According to DD-PBE0 on HSE06 geometries, a Ni substitutional on Hf in monoclinic hafnium(IV) oxide (P21/c) (charge -1, spin 1/2, about C1 symmetry, nucleus: Ni with 6 O at 1.86 to 2.22 Å, part of the defect and with the most spin) (remark: not checked against measurements; the ground state is unsure) has a ⁶¹Ni quadrupole coupling constant of -38.0 MHz.

According to r2SCAN on HSE06 geometries, a Ni substitutional on Ga in beta-gallium sesquioxide (charge -1, spin 1, on the Ga site with 6 O at a mean 2.00 Å, about Cs symmetry, nucleus: Ni with 6 O at 2.01 to 2.14 Å, part of the defect and with the most spin) (remark: not checked against measurements) has a ⁶¹Ni quadrupole coupling constant of -8.06 MHz.

According to hybrid DFT (HSE06), Al on Si's site next to interstitial Ni in diamond cubic Si (Fd-3m) (charge 0, spin 1/2, about Cs symmetry, nucleus: Ni with 5 Si at 2.31 to 2.38 Å and 1 Al at 2.36 Å, part of the defect and with the most spin) (remark: not checked against measurements; rough, as it's sensitive to the k-mesh) has a ⁶¹Ni quadrupole coupling constant of -22.6 MHz and an EFG asymmetry parameter η of 0.09.

According to hybrid DFT (HSE06), a Ni substitutional on In in bixbyite diindium trioxide (Ia-3) (charge -1, spin 1, on the In site with 6 O at a mean 2.18 Å, about S6 symmetry, nucleus: Ni with 6 O at 2.15 Å, part of the defect and with the most spin) (remark: not checked against measurements) has a ⁶¹Ni quadrupole coupling constant of -3.10 MHz and an EFG asymmetry parameter η of 0.00.

At the PBEsol on HSE06 geometries level, a Ni interstitial defect in wurtzite gallium mononitride (P63mc) (charge +2, spin 1, about C3v symmetry, nucleus: Ni with 6 N at 2.08 to 2.33 Å and 6 Ga at 2.29 to 2.63 Å, part of the defect and with the most spin) (remark: not checked against measurements) shows a ⁶¹Ni quadrupole coupling constant of -3.63 MHz.

According to r2SCAN on HSE06 geometries, interstitial Ni in 4H-SiC (P63mc) (4H polytype, charge +1, spin 1/2, about Cs symmetry, nucleus: Ni with 4 C at 1.90 to 2.07 Å and 6 Si at 2.22 to 2.37 Å, part of the defect and with the most spin) (remark: not checked against measurements) has a ⁶¹Ni quadrupole coupling constant of -32.5 MHz.